DFT results

formula; space group; system; method; remark; result
cubic AlNi3; No. 221; L1_2 phase, under uniaxial tensile stress along [111]; DFT-PBEsol; past the first instability in PBEsol; "strain energy (at 12.5% tensile strain) 143.6 meV/atom; strain energy (at 15% tensile strain) 194.6 meV/atom; strain energy (at 17.5% tensile strain) 249.2 meV/atom; strain energy (at 20% tensile strain) 306.3 meV/atom; strain energy (at 22.5% tensile strain) 365.1 meV/atom; strain energy (at 25% tensile strain) 424.5 meV/atom"
SiH2I adsorbed on Si-terminated IrSi(011) (axes b < a < c) precovered with 2.5 CH2CHCH2 per nm²; -; 1.57 nm² cell; RPBE//rev-vdW-DF2; the same calculation in rev-vdW-DF2 missed its lab check on clean surfaces; formation energy (against SiH4(g), HI(g) and H2(g)) -1.19 eV
CH3CHOH adsorbed on Rh(111) precovered with 1.9 (Cp) per nm²; -; 1.57 nm² cell; optB88-vdW//rev-vdW-DF2; the same calculation in rev-vdW-DF2 missed its lab check on clean surfaces; formation energy (against CH4(g), H2O(g) and H2(g)) 1.34 eV
monoclinic HfO2; No. 14; Mg incorporated on the Hf sublattice neighboring Sc incorporated on the Hf sublattice (Mg_Hf–Sc_Hf), ground-state configuration in each charge state; DFT-HSE06; "the supercell may bias an open shell's anisotropy; not checked against measurements"; "lowest principal value of the elastic dipole (positive if it expands the crystal) (charge 0) -4.0 eV; middle principal value of the elastic dipole (positive if it expands the crystal) (charge 0) -0.9 eV; highest principal value of the elastic dipole (positive if it expands the crystal) (charge 0) 5.5 eV"